low-density amorphous InGaZnO4 (5.24 g/cm³), Ga atom (bonded to 4 O at 1.83 to 1.91 Å) (the lower in coupling of 2 such), defect-free, melt-quenched sample 7
functional: r2SCAN meta-GGA
remark: such values missed their lab check; a learned potential made the glass
C_Q(⁷¹Ga): -15.4 MHz
EFG tensor asymmetry: 0.80